First-principles data

Task: estimate the HSEsol result for Al$_3$Tl$_3$P$_3$SbAs$_2$ in P31m.
Answer: calculated widest band gap in the vicinity of the Fermi level 0.696 eV and calculated energy gap between occupied and unoccupied states 0.696 eV